| Crystal | Symmetry | Functional | Remark | Energy of mixing from HgAsP and HgSbP in the R3m structure [meV/atom] |
|---|---|---|---|---|
| Hg₃Sb₂AsP₃ | Cm | HSE06+D3(BJ) | doubtful: it includes the strain energy of another functional's geometry | 2.439 |